Calculated properties

At the r2SCAN+rVV10 on rescaled rev-vdW-DF2 geometries level, B out-diffusion at the stepped Ru(10-15) surface (absorbed B (up to 2.15 Å deep) to adsorbed, each in its lowest-energy site, 1.0 atoms/nm²) (remark: not checked against measurements; the highest saddle may be that of a move along the surface; the saddle leads to a state with a displaced host atom) shows an overall activation energy (no ZPE) of 0.76 eV. At the r2SCAN+rVV10 level, the etch step *Sr + *OH + HF(g) + HF(g) → *Sr-F + HF(g) + H2O(g) (HF turning OH into H2O, with a second HF as the proton's relay, with its F going to Sr) on hydroxylated tetragonal SrTiO3(001), SrO-terminated, with 3.3 OH bridging two Sr and 3.3 lattice OH per nm² (1.21 nm^2 surface supercell) (remark: not checked against measurements; a better way to the gas may need less; no saddle was found; other bonds change too; the surface is metastable, as it has a lower form) shows a maximum energy climb along the path through desorption, from any state to a later one of 2.97 eV. At the rev-vdW-DF2 level, outward migration of hydrogen at W(100) (1.2 × 10¹⁴ H atoms/cm², migration from the most favorable site 2.15–4.3 Å deep to the most favorable one no deeper than 2.15 Å) (remark: this method missed its lab check) shows an overall activation energy (no ZPE) of 0.36 eV, a ZPE correction to the activation energy of -0.06 eV and a pre-exponential factor at 300 °C of 1.1e+13 s⁻¹. At the HSE06-D3(BJ)//r2SCAN+rVV10 level, the ligand transfer F* + Al(C2H5)3 → C2H5* + AlF(C2H5)2, which hands C2H5 to a top Al atom (originally bonded to 4 F and 2 O) on amorphous AlOF (a-AlOF) (1.39 nm^2 surface supercell) (remark: r2SCAN+rVV10 missed its lab check on barriers; a higher saddle may lie on the way; a lower path may exist; a more strongly bound state lies off this path; one site of one small amorphous model; the saddle may be that of another motion; the starting site has a lower form) shows a maximum energy climb along the path through desorption, from any state to a later one of 1.53 eV. At the RPBE//r2SCAN+rVV10 level, the etch step (*Ge)2(*GeI)GeI + Br(g) → (*Ge)2GeIBr + *GeI• (Br• breaking the Ge-Ge dimer bond) on Ge(100)(2×1)-I, one I atop each dimer atom (1.28 nm^2 surface supercell) (remark: r2SCAN+rVV10 missed its lab check on barriers; a ligand bridges two atoms, which the equation doesn't show; its electronic state is in doubt; semilocal DFT tends to lower or remove radicals' barriers; the etchant has already bound at the start; the saddle may be that of another motion) shows an overall activation barrier (maximum energy increase from any state to a subsequent one) of 0.47 eV. At the HSE06-D3(BJ)//r2SCAN+rVV10 with a CCSD(T) cluster correction level, the reaction O-SiH2(NEt2)* + OH → O-SiH2(NEtCHMe)* + H2O (hydrogen abstraction by a radical; following O-H* + SiH2(NEt2)2 → O-SiH2(NEt2)* + HNEt2; the grafted Si is bonded to one O of the surface) on (101)-oriented alpha-cristobalite SiO2 with a silanol number of 4.9 OH/nm2 (all single silanols) (slab area 1.63 nm² per cell) (remark: not checked against measurements; no saddle was found) shows a largest energy rise from any state to any later state along the reaction coordinate, including product desorption of 0.18 eV. According to ωB97M-V//r2SCAN+rVV10, the reaction O-H* + Zr(NMe2)4 → O-Zr(NMe2)3* + HNMe2 (first ligand exchange) on monoclinic HfO2(-111) with a hydroxylated surface: terminal OH 2.3 nm⁻², bridging OH 2.3 nm⁻², H2O 2.3 nm⁻² (periodic surface cell, 1.31 nm²) (remark: r2SCAN+rVV10 missed its lab check on barriers; a barrierless path may exist; includes a rearrangement after desorption; other bonds change too) has an overall barrier height, largest energy difference between any state and a later, higher one, counting desorption of 0.03 eV. According to r2SCAN+rVV10 on rescaled rev-vdW-DF2 geometries, F out-diffusion at the Co/Si-terminated CoSi2(110) surface (absorbed F (up to 2.15 Å deep) to adsorbed, each in its lowest-energy site, 1.2 atoms/nm²) (remark: not checked against measurements) has an overall activation energy (no ZPE) of 0.24 eV. At the rev-vdW-DF2 level, near-surface diffusion of atomic B into the Cu(110) slab (1.8 × 10¹⁴ B atoms/cm², migration from the most favorable site no deeper than 2.15 Å to the most favorable one 2.15–4.3 Å deep) (remark: not checked against measurements; a host atom moved far off its site) shows an overall activation energy (no ZPE) of 0.92 eV, a ZPE correction to the activation energy of -0.01 eV and a pre-exponential factor at 300 °C of 5.3e+12 s⁻¹. At the BEEF-vdW on rescaled rev-vdW-DF2 geometries level, outward migration of atomic hydrogen at the aluminum-terminated (110) surface of Al3Ta (1.4 × 10¹⁴ H atoms/cm², migration from the most favorable site 2.15–5 Å deep to the most favorable one no deeper than 2.15 Å) (remark: not checked against measurements) shows an overall activation energy (no ZPE) of 0.34 eV. According to RPBE on rescaled rev-vdW-DF2 geometries, inward C diffusion at the C54 TiSi2(131) surface with Si/Ti termination (axes a < b < c, 1.4 C atoms/nm², from its most stable site up to 2.15 Å deep to that 2.15 to 4.3 Å deep) (remark: not checked against measurements; a host atom moved far off its site) has an overall activation energy (no ZPE) of 1.37 eV. At the rev-vdW-DF2 level, inward diffusion of H at the Mo(100) surface (1.3 H atoms/nm², from its most stable site up to 2.15 Å deep to that 2.15 to 4.3 Å deep) (remark: this method missed its lab check) shows an overall activation energy (no ZPE) of 0.36 eV, a ZPE correction to the activation energy of -0.03 eV and a pre-exponential factor at 300 °C of 1e+13 s⁻¹.